| Formula | System | Theory | Remark | Result |
|---|---|---|---|---|
| oxygen-vacancy–nitrogen complex near the interface of an amorphous HfO2 film on amorphous InGa3Zn2O8 | 2.0 angstroms inside the HfO2 (amorphous) from interface 1 | TASK | one site in one model; shallow levels aren't counted; the defect moves or rebonds away from this site; includes a wider rearrangement of the stack; a more oxidized form may be more stable | equilibrium trap charge state with EF at Ev of a-InGa3Zn2O8 5 e |
| interstitial O near the interface of amorphous Al2O3 on amorphous InGa3Zn2O8 | 1.9 Å into the amorphous InGa3Zn2O8 from interface 1, bonded to 2 Ga + 1 Zn at charge +1, bonded to 1 Ga + 1 In + 1 Zn at charge -2 | DFT (r2SCAN) | one site in one model; shallow levels aren't counted; includes a wider rearrangement of the stack; the defect moves or rebonds away from this site | equilibrium trap charge state with EF at Ev of a-InGa3Zn2O8 1 e; equilibrium defect charge in the n-type limit, EF = EC of amorphous InGa3Zn2O8 -2 e |